At the r²SCAN+rVV10 level, Sn₅Se₄(101̄) (No. 14) (terminated by Se over Sn and Sn, from the bulk band edges) shows a valence band maximum below the vacuum level of 5.18 eV.

At the HSE06 level, WBa₂O₅(001) (No. 62) (terminated by Ba over O, from the bulk band edges) shows a valence band maximum below the vacuum level of 4.69 eV.